At the DFT-r2SCAN level, an O atom (bonded to 1 In, 1 Ga and 1 Zn; 3.79 Å from the defect) at an O vacancy holding one H (charge +1; as H on metal; the missing O was bonded to 2 In and 1 Ga; nearest metals Ga at 1.9 Å, In at 2.1 Å, In at 2.7 Å, In at 3.5 Å and In at 3.6 Å) in amorphous InGaZnO4 (remark: not checked against measurements; a learned potential made the glass; without the cell's charged background, about 0.2 eV higher per unit of positive charge; with the core hole its sign may differ) shows an initial-state O 1s binding-energy shift (relative to its element's mean in the defect-free film) of -0.32 eV and an initial-state O 1s binding-energy shift (relative to the same atom without the defect) of 0.17 eV.